First-principles data

- gaseous SeH(NEt2)⁺, doublet, cation of: (diethylamido)hydridoselenium: ωB97X-D3(BJ) (remark: the ion is at best metastable) centre-to-ligand Se–H distance 1.471 Å, d(Se–N) 1.780 Å, ∠H–Se–N 94 °